DFT results

a-HfO2 with a surface OH coverage of 6.7 per nm², reaction [C2H5O]* + Hf(NMe2)4 → NMe2* + [C2H5O]Hf(NMe2)3 (Hf(NMe2)4 = tetrakis(dimethylamido)hafnium) at a full inhibitor layer of ethanol (bound by EtOH + OH* → C2H5O* + H2O; 5.9 per nm²), less one molecule per cell,, 1.19 nm² slab cell, gas phase at 10 Pa | transition-state theory on HSE06-D3(BJ)//r2SCAN+rVV10 (remark: not checked against measurements; a higher saddle may lie on the way; an unconfirmed saddle; one patch of a glass that a learned potential made; with estimated vibrations) | log10 of the rate constant of the reaction from the adsorbed state in s⁻¹ (250 °C): -14.8
non-crystalline Si3N4 with 4.3 surface NH2 and 4.3 surface NH per square nanometer, reaction [C4H11N]* + HfCl4 → [C4H11N]·HfCl4* at a full inhibitor layer of butylamine (bound by BuNH2 → C4H11N*; 1.7 per nm²), 1.16 nm² slab cell, gas phase at 10 Pa | transition-state theory on ωB97M-V//r2SCAN+rVV10 (remark: not checked against measurements; an unconfirmed saddle; its edge-sharing tetrahedra may be unusually reactive; one patch of a glass that a learned potential made; the reference layer relaxed to a lower form; the slab has a lower form; with estimated vibrations) | log10 of the rate constant of the reaction from the adsorbed state in s⁻¹ (250 °C): -3.1
a-SiO2 with a surface OH coverage of 4.1 per nm², reaction MoOF4 → MoOF3* + F* (opening one of the surface's Si-O bonds), 1.45 nm² slab cell, gas phase at 10 Pa | transition-state theory on ωB97M-V//r2SCAN+rVV10 (remark: r2SCAN+rVV10 missed its lab check on sticking probabilities; one patch of a glass that a learned potential made; the slab has a lower form; with estimated vibrations) | log10 of the rate constant of the reaction from the adsorbed state in s⁻¹ (250 °C): 5.5
a-Al2O3 with a surface OH coverage of 7.2 per nm², reaction O-H* + Si2H6 → O-SiH2(SiH3)* + H2, 1.11 nm² slab cell, gas phase at 10 Pa | transition-state theory on optB88-vdW//r2SCAN+rVV10 (remark: r2SCAN+rVV10 missed its lab check on sticking probabilities; includes a surface proton's move; one patch of a glass that a learned potential made; the slab has a lower form; with estimated vibrations) | log10 of the rate constant of the reaction from the adsorbed state in s⁻¹ (250 °C): 2.2
Ru(0001) surface covered by a quarter monolayer of oxygen on hcp sites in a (2×2) pattern, reaction MoOCl4 → MoCl4* + O*, 1.01 nm² slab cell, gas phase at 10 Pa | transition-state theory on rev-vdW-DF2//r2SCAN+rVV10 (remark: this method missed its lab check on sticking probabilities; a higher saddle may lie on the way; with estimated vibrations) | log10 of the rate constant of the reaction from the adsorbed state in s⁻¹ (250 °C): 5.9
bare (110) face of tungsten, reaction Mo(C6H6)2 → C12H11Mo* + H* (by C-H scission) at a full inhibitor layer of acetic acid (bound by AcOH → C2H3O2* + ½ H2; 7.4 per nm²), 1.48 nm² slab cell, gas phase at 10 Pa | transition-state theory on optB88-vdW//r2SCAN+rVV10 (remark: not checked against measurements; from a constrained structure, not a true saddle; the inhibitors move aside, over an unknown barrier; with estimated vibrations) | log10 of the rate constant of the reaction from the adsorbed state in s⁻¹ (250 °C): -53.1
bare (111) face of copper, reaction Ru(tmm)(CO)3 → Ru(tmm)(CO)2* + CO* (Ru(tmm)(CO)3 = tricarbonyl(trimethylenemethane)ruthenium) at a full inhibitor layer of butanethiol (bound by BuSH → C4H9S* + ½ H2; 6.1 per nm²), less one molecule per cell,, 1.48 nm² slab cell, gas phase at 10 Pa | transition-state theory on optB88-vdW//r2SCAN+rVV10 (remark: not checked against measurements; from a constrained structure, not a true saddle; the inhibitors move aside, over an unknown barrier; with estimated vibrations) | log10 of the rate constant of the reaction from the adsorbed state in s⁻¹ (250 °C): -17.0